DFT results

compound & case & theory & remark & result \\
\hline
h-BN (monolayer, free-standing), defect: Cd_B & - & rev-vdW-DF2 & depends on the cell's size; not checked against measurements & formation energy when neutral (from hcp Cd and α-B) 8.15 eV \\
α-quartz SiO$_{2}$ & C–Cu defect pair (C$_\text{O}$–Cu$_\text{i}$), charge -1, C1 symmetry, atom: the defect's C, with 3 Si as neighbours & RPBE at r2SCAN's lattice & - & Einstein wavenumber ν̃_E in the stiffest direction with the remaining atoms held fixed 1030 cm⁻¹ \\
amorphous InGaZnO4 of low density (5.53 g/cm³) & O atom (neighbours Ga at 1.80 Å (which has 3 O), Ga at 1.96 Å (4 O), Zn at 2.13 Å (5 O); 2.98 Å from the defect) at an O vacancy holding one H (charge -1; as H on metal; the missing O was bonded to 2 In, 1 Ga and 1 Zn; nearest metals Zn at 1.9 Å, Ga at 2.0 Å, In at 2.6 Å, In at 2.8 Å and Ga at 3.2 Å) & LAK on r2SCAN geometries & such values missed their lab check; a learned potential made the glass; metals trap two of the electrons, and in HSE06 such forms are almost never as stable as charge +1 & NQCC C_Q for ¹⁷O 4.49 MHz; η$_{Q}$ 0.77 \\
dissociation of adsorbed C$_{2}$H$_{4}$ into adsorbed CH$_{2}$CH and H on CH-precovered Ru(0001) (9.8 CH per nm²) & in-plane cell area 1.02 nm² & RPBE//rev-vdW-DF2 & - & energy barrier for the surface reaction from the adsorbed initial state 0.60 eV; activation barrier for the back reaction starting from separately adsorbed products 0.88 eV; E$_{TS}$(covered) − E$_{TS}$(clean), both relative to the gas phase 0.85 eV \\